First-principles data

BOYS in R-3
functional: DFT (r2SCAN)
rms displacement at 298 K (O, c): 0.100 Å
rms displacement at 298 K (O, perpendicular to c): 0.110 Å

SrYCuTe₂Se in Cmcm, free holes
functional: r2SCAN with spin–orbit coupling
remark: The undoped crystal's own electrons and holes change the coefficient by 10 μV/K or more up to 10¹⁸ per cm³ at 900 K, and the second set's often at heavier doping and lower temperature too. Those values hang on the gap, and on giving electrons and holes the same relaxation time. r2SCAN usually makes a gap too narrow. HSE06 gives these bands a gap of 1.10 eV
Seebeck coefficient at 600 K (doping 1e+18 per cm³): 538 μV/K
Seebeck coefficient at 600 K (doping 1e+19 per cm³): 345 μV/K
Seebeck coefficient at 600 K (doping 1e+20 per cm³): 176 μV/K
Seebeck coefficient at 600 K (doping 1e+21 per cm³): 59 μV/K

Co₃(C₂O₄)(SeO₃)₂ in C2/m, temperature: 300 K
functional: r2SCAN+U
median free path (heat carriers): 24 nm
median speed (heat carriers): 2.8 km/s
median lifetime (heat carriers): 7.6 ps

YZnAsO in P4/nmm
functional: DFT (r2SCAN)
rms displacement at 298 K (O, c): 0.093 Å
rms displacement at 298 K (O, perpendicular to c): 0.075 Å

CaVO2 in R-3m, at 600 K
functional: r2SCAN+U
median free path (heat carriers): 19 nm
median speed (heat carriers): 4.0 km/s
median lifetime (heat carriers): 4.4 ps

Zr2Si in I4/mcm
functional: DFT (r2SCAN)
mean linear thermal expansion at 300 K: 7.1 ppm/K
mean linear thermal expansion from 300 to 1000 K: 7.7 ppm/K
fully quasi harmonic thermal expansion at 300 K: 7.3 ppm/K
electrons part of thermal expansion: 0.1 ppm/K
mean Gruneisen parameter at 300 K: 1.40
thermal pressure at 300 K: 2.8 MPa/K

Cu2ZrTe2Se in C2/m
functional: HSE06 with spin–orbit coupling
undoped Seebeck coefficient with scattering by density of states (300 K): 844 μV/K
undoped Seebeck coefficient with scattering by density of states (600 K): 403 μV/K
undoped Seebeck coefficient with scattering by density of states (900 K): 262 μV/K

YMoN3 in P21/m, at 300 K
functional: DFT (r2SCAN)
frequency below which heat is carried in 100 nm grains (50%): 100 cm-1
frequency below which heat is carried in 100 nm grains (90%): 207 cm-1